Simulation summary

Task: estimate the LAK on r²SCAN geometries result for an In atom (bonded to 7 O; to 6 O without the defect; 3.08 Å from the defect) at interstitial H (charge -1; as a hydroxyl; nearest metals In at 2.4 Å, Zn at 2.5 Å, Ga at 2.6 Å, Zn at 2.9 Å and In at 3.0 Å) in InGaZnO₄ with an amorphous structure (remark: such values missed their lab check, which had only other elements; a learned potential made the glass; the structure isn't a minimum in HSE06; it may ionize in a larger cell; metals trap two of the electrons, and in HSE06 such forms are almost never as stable as charge +1; the sign means little, as η is near 1).
Answer: quadrupole coupling C_Q of ¹¹⁵In 295 MHz